r²SCAN run on Np(SeO3)2 in P2_1/c finished: electron mass (at 7° from the normal to the bc plane) = 9.4 m_e, electron mass (along b) = 11 m_e